Computed values

| Compound | Space group | System | Theory | Remark | Result |
|---|---|---|---|---|---|
| Ga3InO6 | Cm, No. 8 | Sn at the In position | r²SCAN with HSE06 band edges | The perfect crystal gains by a distortion that a defect or a carrier set off in another calculation, so it is probably unstable at 0 K, and these numbers are for the undistorted form | transition level above valence band (+1/0) 3.33 eV; transition level below conduction band (+1/0) 0.02 eV |
| As2CsSe3 | Pnma, No. 62 | I at the Se position, Wyckoff 4c, x = 0.09, y = 0.25, z = 0.59 | DD-RSH-CAM | - | transition level above valence band (+1/0) 1.52 eV; transition level below conduction band (+1/0) 0.83 eV; transition level above valence band (0/-1) 1.58 eV; transition level below conduction band (0/-1) 0.77 eV |
| CdZn2Te3 | Cc | Gd on Cd's site | HSE06 | 4f levels left out | transition level above valence band (+1/0) 2.00 eV; transition level below conduction band (+1/0) 0.01 eV |
| tetragonal lanthanum vanadate | I4_1/amd, No. 141 | Cl at the O position | r²SCAN with HSE06 band edges | - | transition level above valence band (+1/0) 3.14 eV; transition level below conduction band (+1/0) 1.44 eV |
| titanite-type AlCaFO4Si | - | H interstitial | HSE06 | - | transition level above valence band (+1/-1) 4.71 eV; transition level below conduction band (+1/-1) 2.55 eV |
| yttrium molybdate | P-42_1m, No. 113 | O interstitial | r²SCAN with HSE06 band edges | - | transition level above valence band (+2/+1) 0.94 eV; transition level below conduction band (+2/+1) 4.08 eV; transition level above valence band (+1/0) 1.09 eV; transition level below conduction band (+1/0) 3.94 eV; transition level above valence band (0/-1) 3.00 eV; transition level below conduction band (0/-1) 2.03 eV |
| In2P4Sr3 | Pnnm, No. 58 | Dy at the Sr position, 2a site at (0, 0, 0) | r²SCAN+rVV10 with HSE06 band edges | 4f levels left out | transition level above valence band (+1/0) 1.32 eV; transition level below conduction band (+1/0) 0.01 eV |
| Bi2O2S3Sr2 | C2/m, No. 12 | H interstitial | HSE06 | - | transition level above valence band (+1/-1) 1.82 eV; transition level below conduction band (+1/-1) 0.26 eV |
| diamond-cubic germanium | Fd-3m, No. 227 | substitutional S paired with substitutional Sb | HSE06 | at or just beyond a band edge in HSE06 | transition level above valence band (+1/-1) 0.75 eV; transition level below conduction band (+1/-1) 0.00 eV |
| Sb4Se3S3 | Pmc21 | Se on Sb's site, site 2b at 0.5 0.21 0.62 | HSE06 | - | transition level above valence band (+1/-1) 0.79 eV; transition level below conduction band (+1/-1) 0.70 eV |
| IGZO | P2/m, No. 10 | F at the O position paired with Sn at the In position, ordered alloy structure | HSE06 | at or just beyond a band edge in HSE06 | transition level above valence band (+2/0) 3.20 eV; transition level below conduction band (+2/0) -0.21 eV |
| La2O6W | Pmn2_1, No. 31 | La vacancy defect, 2a site at (0, 0.04, 0) | r²SCAN with HSE06 band edges | further charges may be stable | transition level above valence band (+3/+2) 0.56 eV; transition level below conduction band (+3/+2) 3.78 eV; transition level above valence band (+2/+1) 1.25 eV; transition level below conduction band (+2/+1) 3.09 eV; transition level above valence band (+1/0) 1.48 eV; transition level below conduction band (+1/0) 2.86 eV |